DFT results

amorphous SiO2, one NO molecule, at one cell's bottleneck, in a ring of 7 Si and 7 O atoms, centred 2.07 Å from the nearest atom of the undisturbed glass, closest contact N to O 2.58 Å
functional: PBE0-D3(BJ) on r²SCAN+rVV10 geometries
remark: not checked against measurements; a learned potential made the glass; the search can miss sites where the gas takes an electron or reacts
barrier to permeation (highest point of the easiest path through the glass, relative to the free gas): 0.68 eV
barrier to diffusion (highest point of the easiest path through the glass, relative to the lowest site): 0.94 eV